HSEsol+SOC gives the (110) facet of tetragonal RhPt$_2$Ni$_2$Al$_5$ (space group P4/mmm) (4.2-Å-thick slab) (remark: doubtful: it includes the strain energy of another functional's geometry) a surface energy of 1.83 J/m2.
PET-MAD-S 1.6 (machine-learned potential) gives the (110) surface of Bi2Pd (space group Fm-3m) (14.3 Å film) a surface energy of 0.44 J/m2.
MACE-MPA-0 (machine-learned potential) predicts that the (001) facet of triclinic KCl$_3$ (space group P$\bar{1}$) (15.2-Å-thick slab) has a surface energy of 0.01 J/m2.
EAM (force field) predicts that the (010) facet of orthorhombic NiCu$_5$ (space group Amm2) (5.0-Å-thick slab) has a surface energy of 2.32 J/m2.
HISS predicts that the (010) facet of monoclinic ordered In$_{0.25}$Al$_{0.75}$P (space group Cm) (3.9-Å-thick slab) (remark: doubtful: it includes the strain energy of another functional's geometry) has a surface energy of 0.73 J/m2.
optB86b-vdW predicts that the (110) facet of tetragonal TiVMoCo (space group P4mm) (4.3-Å-thick slab) (remark: doubtful: it includes the strain energy of another functional's geometry) has a surface energy of 2.53 J/m2.
DFT-PBEsol predicts that the (010) facet of monoclinic La$_4$AuBr$_5$ (space group C2/m) (6.1-Å-thick slab) has a surface energy of 0.56 J/m2.
HISS gives the (11$\bar{2}$0) facet of trigonal V$_2$Fe (space group P$\bar{3}$m1) (8.1-Å-thick slab) (remark: doubtful: it includes the strain energy of another functional's geometry) a surface energy of 3.54 J/m2.
DFT-PBEsol predicts that the (11-20) surface of SrMgAg2Zn2 (space group P-3m1) (9.0 Å film) has a surface energy of 0.93 J/m2.
DFT-HSE06 predicts that the (11$\bar{2}$0) facet of trigonal ordered In$_{0.25}$Al$_{0.75}$As$_{0.5}$Sb$_{0.5}$ (space group P3m1) (6.4-Å-thick slab) has a surface energy of 0.51 J/m2.
PBEsol+D3(BJ) gives the (001) facet of cubic Ca$_2$NF (space group Fd$\bar{3}$m) (12.3-Å-thick slab) (remark: doubtful: it includes the strain energy of another functional's geometry) a surface energy of 1.11 J/m2.
DFT-PBEsol gives the (100) surface of Fe2TlS2 (space group I4/mmm) (7.3 Å film) a surface energy of 0.90 J/m2.
DFT-PBEsol gives the (001) facet of tetragonal PtNi$_2$ (space group I4$_1$/amd) (16.5-Å-thick slab) a surface energy of 2.25 J/m2.
rMS-RPBEl predicts that the (010) surface of Fe11Si (space group Cmmm) (17.7 Å film) (remark: doubtful: it includes the strain energy of another functional's geometry) has a surface energy of 2.72 J/m2.
rev-vdW-DF2 predicts that the (001) facet of tetragonal Hf$_2$Sn (space group I4/mmm) (9.6-Å-thick slab) (remark: doubtful: it includes the strain energy of another functional's geometry) has a surface energy of 2.74 J/m2.
DFT-PBEsol gives the (11$\bar{2}$0) facet of trigonal Eu$_2$H$_3$Br (space group P$\bar{3}$m1) (4.0-Å-thick slab) a surface energy of 0.59 J/m2.
DFT-HSE06 gives the (010) facet of monoclinic BaPtAuBiSb (space group P2$_1$/m) (9.6-Å-thick slab) (remark: doubtful: it includes the strain energy of another functional's geometry) a surface energy of 0.57 J/m2.
DFT-PBEsol gives the (100) facet of tetragonal BaScSi (space group P4/nmm) (9.5-Å-thick slab) a surface energy of 0.92 J/m2.
DFT-HSE06 predicts that the (111) facet of cubic Sr$_2$Ca$_6$Ir (space group Fm$\bar{3}$m) (13.0-Å-thick slab) (remark: doubtful: it includes the strain energy of another functional's geometry) has a surface energy of 0.36 J/m2.
DFT-r2SCAN gives the (11$\bar{2}$0) facet of trigonal AuAgCuIn (space group P3m1) (4.5-Å-thick slab) a surface energy of 0.80 J/m2.
DFT (LDA) gives the (110) surface of Y5IrZn4 (space group P4/mmm) (7.4 Å film) (remark: doubtful: it includes the strain energy of another functional's geometry) a surface energy of 1.48 J/m2.
r2SCAN+rVV10 predicts that the (100) surface of MoPtNi2 (space group I-4m2) (7.3 Å film) has a surface energy of 3.09 J/m2.
DFT-PBEsol gives the (001) facet of monoclinic CaAuBiSe$_3$ (space group P2$_1$/m) (9.5-Å-thick slab) a surface energy of 0.29 J/m2.
WC predicts that the (11$\bar{2}$0) facet of rhombohedral SrTiSb$_2$ (space group R$\bar{3}$m) (8.2-Å-thick slab) (remark: doubtful: it includes the strain energy of another functional's geometry) has a surface energy of 0.79 J/m2.